Formula & Space group & Method & Average electron effective mass [m0] \\
\hline
Ti2Sn3O10 & P42/mnm & DFT-PBEsol & 0.85 \\